First-principles data

| Formula | Space group | Case | Method | Average distance from each atom to its closest neighbor [Å] | Vertical distance between the film's topmost and bottommost nuclei [Å] | Minimum nearest-neighbour distance [Å] |
|---|---|---|---|---|---|---|
| NbW2Mo | F-43m | (110) surface, 9.0 Å film | r2SCAN meta-GGA | 2.683 | 6.797 | 2.645 |